Simulation summary

When Ta replacing vanadium (site 2 of 2) in tetragonal V4MnIr5 (P4/mmm) (dopant: Ta, 25%) is calculated with PBEsol+DMFT, the maximum dynamically screened moment of a d shell in the paramagnetic state is 3.111 μB and the maximum instantaneous local moment of a d shell is 3.380 μB.

We ran PBEsol+DMFT on Y3CoTe (P21/m) and found that its maximum dynamically screened moment of a d shell in the paramagnetic state is 0.143 μB, its maximum instantaneous local moment of a d shell is 1.442 μB and its ratio of the quasiparticle effective mass to the band mass is 1.102.

When VAl5 (P6322) is calculated with PBEsol+DMFT, the maximum dynamically screened moment of a d shell in the paramagnetic state is 0.712 μB, the maximum instantaneous local moment of a d shell is 2.049 μB and the ratio of the quasiparticle effective mass to the band mass is 1.492.

We ran PBEsol+DMFT on monoclinic PdNi4 (C2/m) and found that its maximum dynamically screened moment of a d shell in the paramagnetic state is 0.404 μB, its maximum instantaneous local moment of a d shell is 1.044 μB and its ratio of the quasiparticle effective mass to the band mass is 2.483.

When tetragonal Sr3CaFe4O12 (P4/mmm) is calculated with PBEsol+DMFT, the maximum dynamically screened moment of a d shell in the paramagnetic state is 3.683 μB and the maximum instantaneous local moment of a d shell is 3.852 μB.

We ran PBEsol+DMFT on the (10-11) surface of Mn3Sn2 (R-3m) (4.5 Å film) (remark: not the ground state) and found that its maximum dynamically screened moment of a d shell in the paramagnetic state is 2.371 μB and its maximum instantaneous local moment of a d shell is 2.934 μB.

We ran PBEsol+DMFT on the (110) surface of tetragonal Ti2CrRh (P4/mmm) (slab thickness = 4.2 Å) and found that its maximum dynamically screened moment of a d shell in the paramagnetic state is 0.578 μB, its maximum instantaneous local moment of a d shell is 2.141 μB and its ratio of the quasiparticle effective mass to the band mass is 1.331.

We ran PBEsol+DMFT on a neutral La-on-Co antisite in La2Ru3Co (R-3m) (24-atom cell) and found that its maximum dynamically screened moment of a d shell in the paramagnetic state is 0.503 μB and its maximum instantaneous local moment of a d shell is 1.566 μB.